First-principles data

SevenNet-0 (machine-learned potential) gives a S atom occupying a P lattice site in As2In3P in P3m1, no. 156 (1 in every 4 substituted) a substitution energy of -0.47 eV.